| formula | method | remark | result |
|---|---|---|---|
| pentatantalum trisilicide/silicon(111) Schottky contact, with Cl segregated at the interface | r²SCAN with HSE06 band edges | this method failed its lab check | ΦBn 0.37 eV; ΦBp 0.74 eV |
| Fm-3m YH2(110) on Pnnm FeAs2(010) | r²SCAN+rVV10 | - | shortest nearest-neighbour distance across the interface 2.53 Å; interfacial dipole -3.23 eV |
| film of monoclinic zirconium tritelluride (001) on rhombohedral aluminum fluoride (11-20) | r²SCAN+rVV10 | this method failed a lab check: work of separation | work of separation 0.23 J/m2 |
| monoclinic tantalum oxynitride (100)/trigonal CaZn2As2(0001) heterojunction | r²SCAN+rVV10 with HSE06 band edges | - | VBO (film − the substrate) -2.93 eV; CBO (film − the substrate) -1.07 eV |
| bixbyite gadolinium oxide (110)/post-perovskite CaPtO3(110) heterojunction | r²SCAN+rVV10 with HSE06 band edges | 4f levels left out | VBO (film − the substrate) -1.14 eV; CBO (film − the substrate) 1.15 eV |
| zirconium nitride bromide/phosphorene vdW heterojunction | r²SCAN+rVV10 with HSE06 band edges | - | CBO (top layer − the bottom layer) -0.589 eV |
| F-43m AlAs(110) on I-42d ZnSiAs2(110), fit 3 | HSE06 | this method missed its lab check | VBO (film − the substrate) -0.28 eV; CBO (film − the substrate) 0.00 eV |
| VCoSi on 4H-SiC(0001) | r²SCAN with HSE06 band edges | this method failed its lab check | ΦBn 1.16 eV; ΦBp 1.98 eV |